We ran r²SCAN on Ag1 Lu1 S1 Se1 (space group I4₁md) and found that its formation energy per atom is -1.40 eV per atom.
When B4P4N4Se3 (space group Cm) is calculated with r²SCAN, the formation energy per atom is -0.76 eV per atom.